{"formula": "BrHOPb", "sg": "P63mc", "xc": "PBEsol", "calculated band gap Eg [eV]": 2.8}
{"formula": "In4NP3", "sg": "Amm2", "xc": "r2SCAN+rVV10", "calculated band gap Eg [eV]": 0.0}
{"formula": "zirconium tin selenide (ZrSn2Se6)", "sg": "R-3", "xc": "sX-LDA", "calculated band gap Eg [eV]": 0.5}
{"formula": "GeS2", "sg": "I-42d", "case": "-1.5% biaxial strain in the (001) plane", "xc": "PBEsol", "calculated band gap Eg [eV]": 2.2, "measured": "unstrained GeS2 (amorphous): optical gap 3.07 eV (298 K, Tauc gap)"}
{"formula": "niobium carbide (Nb3C2)", "sg": "R3m", "case": "on the lattice of Zr3C2", "xc": "HISS", "calculated band gap Eg [eV]": 0.0}
{"formula": "intermetallic CoNi3Cu2Sn2", "sg": "Fmmm", "xc": "AM05", "calculated band gap Eg [eV]": 0.0}
{"formula": "C2PSnTi4", "sg": "P-6m2", "xc": "HSE06", "calculated band gap Eg [eV]": 0.0}
{"formula": "double antiperovskite I2Li6OS", "xc": "SCAN+rVV10", "calculated band gap Eg [eV]": 4.1}
{"formula": "BSiPN4", "sg": "R3", "case": "+1.5% biaxial strain in the (10-10) plane", "xc": "r2SCAN", "calculated band gap Eg [eV]": 4.7}
{"formula": "beryllium mercury telluride (BeHg4Te5)", "sg": "I-4", "xc": "r2SCANh", "calculated band gap Eg [eV]": 0.7}
{"formula": "rhodium antimonide (Rh2Sb)", "sg": "Fm-3m", "xc": "AM05", "calculated band gap Eg [eV]": 0.0}
{"formula": "BaBiCaO6Ta", "sg": "Cm", "xc": "r2SCAN+rVV10", "calculated band gap Eg [eV]": 2.9}
{"formula": "GeSi5C6", "sg": "C222", "case": "on the lattice of SnSi5C6", "xc": "RS-DDH", "calculated band gap Eg [eV]": 2.3}
{"formula": "AuCuCoSn", "sg": "P3m1", "case": "at 15 GPa", "xc": "HSEsol", "calculated band gap Eg [eV]": 0.0}
{"formula": "GeMoSi7W3", "sg": "P4mm", "xc": "r2SCAN", "calculated band gap Eg [eV]": 0.0}
{"formula": "AsAu2Cs2PRb2", "sg": "Pm", "xc": "HSE06", "calculated band gap Eg [eV]": 1.6}
{"formula": "GeS3Se3Zr2", "sg": "P3m1", "case": "+1.5% biaxial strain in the (10-10) plane", "xc": "HISS", "calculated band gap Eg [eV]": 0.7}
{"formula": "potassium rubidium bromide (K3RbBr4)", "sg": "Cmmm", "case": "on the lattice of K3RbCl4", "xc": "DD-RSH-CAM", "calculated band gap Eg [eV]": 8.0}
{"formula": "silver copper aluminum sulfide (AgCuAl2S4)", "sg": "I-42m", "case": "on the lattice of AgCuAl2Se4", "xc": "HISS", "calculated band gap Eg [eV]": 2.7}
{"formula": "Al5P3Sb2", "sg": "R3m", "xc": "revTPSS", "calculated band gap Eg [eV]": 0.4}
{"formula": "intermetallic Ta3W2Nb", "sg": "Cmm2", "xc": "HSE06", "calculated band gap Eg [eV]": 0.0}
{"formula": "GaIO6Pb", "sg": "P312", "case": "+1% biaxial strain in the (0001) plane", "xc": "HSE06", "calculated band gap Eg [eV]": 3.0}
{"formula": "calcium bismuth niobium oxide (Ca2BiNbO6)", "sg": "R-3", "xc": "HSE06", "calculated band gap Eg [eV]": 3.1}
{"formula": "Ge12Si3Sn", "sg": "P3m1", "xc": "HSE06", "calculated band gap Eg [eV]": 0.2}